First-principles data

According to DFT-PBEsol, As substituting for O (next to 4 Cu) in Ag2Cu2O3 (Fddd) (1 in 12) has an energy of substitution of 1.74 eV.
According to PET-MAD-S 1.6 (machine-learned potential), I at the Te position in cubic SnTe (1 out of 16) has an energy of substitution of -0.03 eV.
According to DFT-HSE06, In at the Si position in Gd2Si2O7 (C2/m) (1 out of 6) (remark: doubtful: it includes the strain energy of another functional's geometry) has an energy of substitution of 8.38 eV.
According to DFT-HSE06, In substituting for Ga (site 2 of 2) in Ga4Al3P7 (Imm2) (1 in 8) (remark: doubtful: it includes the strain energy of another functional's geometry) has an energy of substitution of 0.49 eV.